{"formula": "InZnAu6", "sg": "P4/mmm", "xc": "DFT-r2SCAN", "real relative permittivity (n² − k²) at 633 nm": -11, "imaginary part of the relative permittivity at 633 nm": 10}